{"formula": "gas-phase dissociation ZnEt(iPr) → Zn(iPr) + C2H5", "xc": "r²SCAN-D4//ωB97X-D3(BJ)", "remark": "not checked against measurements", "BDE(0 K) [eV]": 2.47}
{"formula": "gas-phase dissociation In(CH2SiMe3)Cl2 → In(CH2SiMe3)Cl + Cl", "xc": "PBE0-D3(BJ)//ωB97X-D3(BJ)", "remark": "not checked against measurements", "BDE(0 K) [eV]": 3.85}
{"formula": "gas-phase dissociation SiMeBr2 → SiMeBr + Br", "xc": "B2GP-PLYP-D3(BJ)//ωB97X-D3(BJ)", "remark": "not checked against measurements", "BDE(0 K) [eV]": 2.70}
{"formula": "cleavage of the WF5–F bond in gas-phase WF6", "xc": "B2GP-PLYP-D3(BJ)//ωB97X-D3(BJ)", "remark": "not checked against measurements", "BDE(0 K) [eV]": 5.06}
{"formula": "Mo(CO)4(OH2) → Mo(CO)3(OH2) + CO (gas phase)", "xc": "B2GP-PLYP-D3(BJ)//ωB97X-D3(BJ)", "remark": "not checked against measurements", "BDE(0 K) [eV]": 1.60}
{"formula": "the gas-phase dissociation SiF3(OiPr) → SiF2(OiPr) + F", "xc": "PBE0-D3(BJ)//ωB97X-D3(BJ)", "remark": "not checked against measurements", "BDE(0 K) [eV]": 6.77}
{"formula": "cleavage of the MoBr2–O bond in gas-phase MoOBr2", "xc": "r²SCAN-D4//ωB97X-D3(BJ)", "remark": "not checked against measurements", "BDE(0 K) [eV]": 6.75}
{"formula": "cleavage of the ScClBr–Cl bond in gas-phase ScCl2Br", "xc": "r²SCAN-D4//ωB97X-D3(BJ)", "remark": "not checked against measurements", "BDE(0 K) [eV]": 5.25}
{"formula": "the gas-phase dissociation MoCl3(PMe3)2 → MoCl3(PMe3) + PMe3", "xc": "ωB97M-V//ωB97X-D3(BJ)", "remark": "not checked against measurements; a ground state's spin is unsure", "BDE(0 K) [eV]": 1.49}
{"formula": "gas-phase dissociation InMe(NMe2)2 → InMe(NMe2) + NMe2", "xc": "ωB97M-V//ωB97X-D3(BJ)", "remark": "not checked against measurements", "BDE(0 K) [eV]": 2.50}
{"formula": "gas-phase dissociation GeMe3(CF3) → GeMe3 + CF3", "xc": "r²SCAN-D4//ωB97X-D3(BJ)", "remark": "not checked against measurements", "BDE(0 K) [eV]": 3.29}
{"formula": "the gas-phase dissociation ZnMe(Me-amd) → Zn(Me-amd) + CH3", "case": "Me-amd: N,N'-dimethylacetamidinato", "xc": "PBE0-D3(BJ)//ωB97X-D3(BJ)", "remark": "not checked against measurements", "BDE(0 K) [eV]": 3.05}
{"formula": "gas-phase dissociation IrCp(C4H6) → Ir(C4H6) + Cp", "case": "ligand: butadiene", "xc": "PBE0-D3(BJ)//ωB97X-D3(BJ)", "remark": "not checked against measurements", "BDE(0 K) [eV]": 5.45}
{"formula": "cleavage of the RuF(CO)–F bond in gas-phase RuF2(CO)", "xc": "CCSD(T)//ωB97X-D3(BJ)", "remark": "not checked against measurements", "BDE(0 K) [eV]": 4.21}
{"formula": "cleavage of the SF4Br–F bond in gas-phase SF5Br", "xc": "PBE0-D3(BJ)//ωB97X-D3(BJ)", "remark": "not checked against measurements; a species has a lower, rearranged form", "BDE(0 K) [eV]": 4.09}
{"formula": "gas-phase dissociation CuCl(py) → CuCl + pyridine", "case": "py: pyridine", "xc": "B2GP-PLYP-D3(BJ)//ωB97X-D3(BJ)", "remark": "not checked against measurements", "BDE(0 K) [eV]": 2.06}